The (Hf(Al)–V(Al)) defect complex in α-alumina (charge -3, spin 1/2, about C1 symmetry, nucleus: Al with 6 O at 1.81 to 2.03 Å, 3.57 Å from the atom with the most spin) was studied in hybrid DFT (HSE06) (remark: the isotropic part lacks core polarization), where its smallest-magnitude principal value of the ²⁷Al hyperfine tensor equals 24.4 MHz, its principal ²⁷Al hyperfine coupling of second-largest magnitude equals 24.7 MHz and its ²⁷Al principal hyperfine constant A_ii (largest in magnitude) equals 27.8 MHz.